DFT results

Within LDA, the (11-20) facet of MoW2Ta2 in R-3m (9.0-Å-thick slab) is found to have a calculated band-gap energy of 0.00 eV.
TiTeSe4O12 in P-1 was studied in HSE06, where its calculated band-gap energy equals 3.03 eV.